Formula; Space group; Theory; Result
Ni5O8; Imm2; r2SCAN+U; "modulus of elasticity in shear 54 GPa; Young's modulus (Y) 145 GPa"
PaGeTe; I4/mmm, #139; r2SCAN+rVV10; "modulus of elasticity in shear 55 GPa; Young's modulus (Y) 138 GPa"
GeSiO4; I-4, #82; hybrid DFT (HSE06); "calculated minimum direct energy gap 6.81 eV; mass density 2.89 g cm⁻³; energy above the lowest-energy combination of other phases 15 meV per atom"
Sr4TiTa3O12(211) surface; Im-3m, #229; DFT (r2SCAN); electron work function 3.04 eV